1. AlRu4Nb2Ti (R-3m, no. 166): DFT-PBEsol (remark: without LO-TO splitting) highest Γ-point phonon frequency 308 cm^-1